Simulation summary

Task: estimate the r2SCAN+rVV10 result for the band of the symmetric Si-Cl stretch of Cl bonded to Si (mixed with the motion of the slab's own bonds; skeletal bend at Si bonded to three Cl and O; one mode per cell) at the reacting site after the step O-H* + SiCl4 → O-SiCl3* + HCl on amorphous SiO2 with 4.1 OH per nm² (1.5 nm² cell) (remark: not checked against measurements; one small patch, and a learned potential made the glass; the product may have lower forms; less sure, as it couples to atoms that were held).
Answer: IR intensity per cell with the field normal to the surface 14 km/mol

Task: estimate the RPBE-D3(0) on r2SCAN+rVV10 geometries result for one molecule of H2S on freestanding holey graphene with one carbon hexagon removed and the 6 C atoms bordering the hole exchanged for N (remark: r2SCAN+rVV10 missed its lab check on the few such cases measured; the molecule can also react with the sheet; partly strain, at r2SCAN+rVV10's lattice constant).
Answer: transition-state energy ETS for crossing the membrane, relative to the free gas 0.93 eV

Task: estimate the DFT (PBEsol) result for a 6-atom Ru cluster on bare RuO2(110) (unreacted with the surface) (remark: the same calculation in r2SCAN+rVV10 missed its lab check; the slab's magnetism may be an artefact).
Answer: energy of the heaped or upright form less the flat-lying form -0.89 eV

Q: What does r2SCAN+rVV10 give for the band of the Al-O stretch of OH bonded to two Al (the lower in wavenumber of 2 such; 2 modes per cell) at the reacting site after the step O-H* + MoOCl4 → O-MoOCl3* + HCl on hydroxyl-covered (0001) face of alpha-Al2O3 with 15.3 bridged OH groups/nm² (A_cell = 1.4 nm²) (remark: the product may have lower forms; less sure, as it couples to atoms that were held)?
A: The participation of the named motion in the band is 47 %.

Q: What does r2SCAN+rVV10 give for wurtzite GaN with B on 16.7% of the cation sites ((0001) film at -3% biaxial strain, one quasi-random Ga40B8N48 cell) (remark: not checked against measurements)?
A: The cell parameter a is 2.978 Å and the c is 5.117 Å.

Q: What does optB88-vdW//rev-vdW-DF2 give for Rh(C2H4)(PF3)2* → Rh(PF3)2* + C2H4* on Al/Rh-terminated RhAl(110) (remark: the same calculation in rev-vdW-DF2 missed its lab check; no saddle was found on the path)?
A: The peak energy of the proposed reaction pathway with respect to the adsorbed reactant is 0.14 eV.

Q: What does r2SCAN meta-GGA give for an excess La atom in non-crystalline ZrO2 (EF halfway between the valence and conduction band edges) (remark: not checked against measurements; a learned potential made the glass)?
A: The energetically favored charge state is 3 e.

Q: What does HSE06 (partly with r2SCAN force constants) + T-matrix and Boltzmann transport give for a Li_Si center in 4H-silicon carbide (polytype 4H, quasicubic silicon site, charge-neutral with 3 unpaired electrons, 1×10^20 defects per cm³) (remark: the same calculation in r2SCAN missed its lab check; leaves out scattering by the defect's spin or reorientation; the change in the bonds probably reaches beyond the atoms calculated; from a small supercell, whose images affect the defect strongly)?
A: The average defect scattering rate of 2 THz phonons from the force-constant difference alone is 0.74 ns⁻¹, the average defect scattering rate of 3 THz phonons from the force-constant difference alone is 5.2 ns⁻¹, the average defect scattering rate of 4 THz phonons from the force-constant difference alone is 120 ns⁻¹, the average defect scattering rate of 6 THz phonons from the force-constant difference alone is 72 ns⁻¹, the average defect scattering rate of 8 THz phonons from the force-constant difference alone is 130 ns⁻¹ and the average defect scattering rate of 12 THz phonons from the force-constant difference alone is 140 ns⁻¹.

Task: estimate the r2SCAN+rVV10 result for the reaction Si-CH3 + CH3OH → Si-OCH3 + CH4 of one molecule with one Si-CH3 bond in hydrogenated amorphous silicon carbon nitride (SiCN:H) with 39 at.% H (model composition Si36N22C28H54) (once the molecule has reacted with one 1.87 Å bond taken as typical, where the attacked silicon was bonded to 1 N and 3 C and the departing carbon to 3 H and 1 Si, making angles of 111°, 111° and 112° with the bond) (remark: the glass is a bond-switching model).
Answer: separation between the Si under attack and the incoming molecule's O 1.66 Å

Q: What does PBE0-D3(BJ)//ωB97X-D3(BJ) give for Cl⁻ formation from gaseous TiCl(NH2) by electron-induced ion-pair dissociation, leaving Ti(NH2)⁺ (remark: not checked against measurements)?
A: The thermodynamic energy threshold E_thr at 0 K is 7.78 eV.

Q: What does HSE06-D3//r2SCAN+rVV10 give for Sn(NMe2)4 adsorbed on Si(100)-(2×1), with one Cl on each dimer atom (intact molecule, surface coverage 0.85 nm^-2) (remark: not checked against measurements; the gap nearly closes, so it's sensitive to the cell and method; at best metastable, as a reacted form is lower in r2SCAN+rVV10)?
A: The energy of adsorption, negative when adsorption is favorable is -0.62 eV.

Task: estimate the DFT (PBEsol) result for germanium-alloyed rutile TiO2 containing 1 Ge in place of Ti per 16 formula units (stress-free, space group Fmmm, the ideal rutile cell's axes a ≤ b) (remark: not checked against measurements).
Answer: lattice parameter along the a axis 4.584 Å, b-axis length 4.584 Å, lattice constant c 2.938 Å, formula unit volume Vfu 30.86 Å^3 and maximum deviation of the cell angles from 90° 0.1 °

Q: What does transition-state theory on ωB97M-V//r2SCAN+rVV10 give for H2 adsorbed on a full inhibitor layer of ethanol (bound by EtOH + OH* → C2H5O* + H2O; 5.9 per nm²) on amorphous HfO2 surface with an OH density of 6.7 nm⁻² (1.19 nm² slab cell, gas phase at 10 Pa) (remark: r2SCAN+rVV10 missed its lab check on layers' densities and losses; one patch of a glass that a learned potential made; the reference surface relaxed to a lower form)?
A: The log10 of the equilibrium site occupancy (fraction of sites) by the intact molecule at 250 °C, neglecting reactions is -8.0.

Q: What does r2SCAN+rVV10//rev-vdW-DF2 give for splitting of chemisorbed SiH2F into adsorbed SiHF and a hydrogen adatom on Si-terminated C54-type TiSi2(111) (remark: the same calculation in rev-vdW-DF2 missed its lab check)?
A: The activation energy (Ea) relative to the adsorbed reactant state is 0.20 eV.

Q: What does r2SCAN+rVV10 give for the added Hf atom (originally bonded to 6 F) carrying 1 HCOO (the surface has 1 F fewer) on HfF4(100) with one added HfF4 unit (1.52 nm² cell)?
A: The q_Bader(Hf) is 2.89 e, the total net charge on the ligands (Bader) is -0.65 e, the outward displacement of the Hf atom is -0.05 Å, the length of the shortest bond between Hf and a surface atom is 1.99 Å and the CN of Hf to the surface (remaining bonds, excluding ligands) is 4.

Q: What does ωB97M-V/SMD//B3LYP-D4 with no outer waters give for aqueous [Ni(C6H5O7)(H2O)3]⁻ (octahedral, triplet, ligand bound by 1 alcohol OH and 2 carboxyl O, protonated at coordinated alcohol O; ligand, in any protonation state: citrate)?
A: The Wiberg bond order between nickel and the coordinated carboxyl oxygen is 0.20, the Wiberg bond order from Ni to the ligand's alcohol OH is 0.17 and the Wiberg index of the nickel–water bond is 0.15.

Task: estimate the r2SCAN+rVV10 on rev-vdW-DF2 geometries result for an ordered monolayer of the carboxylic acid C13H26O2 (R-COOH → RCOO* + ½ H2, R = dodecyl) on bare Ta(110) (3.72 molecules per nm², 2 per cell) (remark: not checked against measurements).
Answer: work function of the bare surface 5.01 eV

Task: estimate the HSE06 + transition-state theory with r2SCAN prefactors result for hydrogen interstitial defect in amorphous In-Ga-Zn oxide of metal composition In:Ga:Zn = 1:2:1 (S7 (171-atom structural model)) (remark: a learned potential made the glass; the activation energy is too high, to judge by measurements).
Answer: activation energy Ea for diffusion of the defect with charge +1 between 100 and 400 °C 1.12 eV and log10 of the diffusion prefactor in cm²/s (charge +1, 100 to 400 °C) -1.7

Task: estimate the optB88-vdW//rev-vdW-DF2 result for the conversion of adsorbed Ta(CH3)3Cl2 and adsorbed AlCl3 into adsorbed Ta(CH3)3Cl and adsorbed AlCl4 on Al-terminated Al3Ta(110) (remark: the same calculation in rev-vdW-DF2 missed its lab check; an adsorbed state has a lower form, perhaps behind a barrier; the barrier may be too low, as DFT didn't follow the whole path).
Answer: reaction barrier referenced to the separately adsorbed reactants 0.48 eV

Q: What does r2SCAN meta-GGA give for wurtzite AlN with Zn on 16.7% of the cation sites and Hf on 16.7% of the cation sites (stress-free, one quasi-random Al32Zn8Hf8N48 cell)?
A: The longitudinal bulk acoustic wave velocity along the c axis, open circuit is 7.53 km/s.

Q: What does PBE0-D3(BJ)//ωB97X-D3(BJ) give for gaseous TiCl3I (name: trichloroiodotitanium) (remark: not checked against measurements)?
A: The adiabatic IP is 9.71 eV and the adiabatic electron affinity EA_ad is 2.95 eV.

Q: What does transition-state theory on HSE06-D3(BJ)//r2SCAN+rVV10 with a CCSD(T) cluster correction give for the etch step (*N)2(*NH)SiF + H2O(g) → (*N)2SiF(OH)···*NH2 (H2O adding across the Si-N back bond (to *NH); biaxially strained by -2%) on β-Si3N4(0001) with NH2 and NH coverages of 6.0 and 6.0 nm⁻² (1.44 nm² slab model) (remark: r2SCAN+rVV10 missed its lab check on barriers)?
A: The log10(r/s⁻¹) for barrier crossing per vacant site from the gas at 1 Torr and 25 °C is -24.8, the log10(r/s⁻¹) for barrier crossing per vacant site from the gas at 1 Torr and 250 °C is -13.5, the log10(r/s⁻¹) for barrier crossing per vacant site from the gas at 1 Torr and 600 °C is -7.4, the log10 of the rate constant in s⁻¹ for reaction from the adsorbed state at 25 °C is -21.1, the log10 of the rate constant in s⁻¹ for reaction from the adsorbed state at 250 °C is -7.4 and the log10 of the rate constant in s⁻¹ for reaction from the adsorbed state at 600 °C is -0.2.

Q: What does LAK on r2SCAN geometries give for a Ga atom (bonded to 4 O; 2.90 Å from the defect) at interstitial H (charge -1; as a hydroxyl; nearest metals Ga at 2.4 Å, In at 2.6 Å, Ga at 2.7 Å, Ga at 2.9 Å and Zn at 3.1 Å) in a-InGaZnO4 (cooling rate 3 K/ps) (remark: such values missed their lab check; a learned potential made the glass; metals trap two of the electrons, and in HSE06 such forms are almost never as stable as charge +1)?
A: The ⁷¹Ga quadrupolar coupling constant C_Q is -16.9 MHz.

Q: What does detailed balance with unit sticking on optB88-vdW//rev-vdW-DF2 give for AlCpCl2 adsorbed on Al/Co-terminated CoAl(110) (remark: the same calculation in rev-vdW-DF2 missed its lab check on binding energies)?
A: The log10(k_des/s⁻¹) at 200 °C is -12.7, the log10(k_des/s⁻¹) at 300 °C is -7.2 and the log10(k_des/s⁻¹) at 400 °C is -3.3.